Calculated properties

According to dielectric-dependent PBE0, the GaP–SiO₂ interface (remark: a learned potential made the glass; this method failed its lab check) has a calculated Eg of the dielectric of 9.830 eV.

According to dielectric-dependent PBE0, the 4H-SiC–Al₀.₇Be₀.₃O₁.₃₅ interface (remark: a learned potential made the glass) has a calculated Eg of the dielectric of 7.468 eV.

According to dielectric-dependent PBE0, the Si–DyInO₃ interface (remark: a learned potential made the glass; this method failed its lab check; 4f levels left out) has a calculated Eg of the dielectric of 3.835 eV.

At the dielectric-dependent PBE0 level, amorphous La0.6Zr0.4O1.46N0.16 on GaN (remark: a learned potential made the glass) shows a calculated Eg of the dielectric of 4.617 eV.

According to dielectric-dependent PBE0, amorphous Sc1O1.09N0.27 on GaN (remark: a learned potential made the glass) has a calculated Eg of the dielectric of 4.262 eV.

At the dielectric-dependent PBE0 level, the Ge–Al₀.₉Ge₀.₁O₁.₅₅ interface (remark: a learned potential made the glass; this method failed its lab check) shows a calculated Eg of the dielectric of 7.010 eV.

According to dielectric-dependent PBE0, the 4H-SiC–Si₀.₉B₀.₁O₁.₉₅ interface (remark: a learned potential made the glass) has a calculated Eg of the dielectric of 10.020 eV.

According to dielectric-dependent PBE0, the 4H-SiC–HfO₁.₇₁N₀.₁₉ interface (remark: a learned potential made the glass) has a calculated Eg of the dielectric of 5.296 eV.

At the dielectric-dependent PBE0 level, the InAlAs₂–TaO₂.₁₄N₀.₂₄ interface (remark: a learned potential made the glass; this method failed its lab check) shows a calculated Eg of the dielectric of 4.782 eV.

According to dielectric-dependent PBE0, the monolayer MoTe₂–LaO₀.₉₁N₀.₃₉ interface (remark: a learned potential made the glass; this method failed its lab check) has a calculated Eg of the dielectric of 2.799 eV.

According to dielectric-dependent PBE0, the monolayer WSe₂–Ga₀.₉Y₀.₁O₀.₉₁N₀.₃₉ interface (remark: a learned potential made the glass; this method failed its lab check) has a calculated Eg of the dielectric of 3.528 eV.

At the dielectric-dependent PBE0 level, the GaN–Ta₀.₇Dy₀.₃O₂.₂ interface (remark: a learned potential made the glass; 4f levels left out) shows a calculated Eg of the dielectric of 5.836 eV.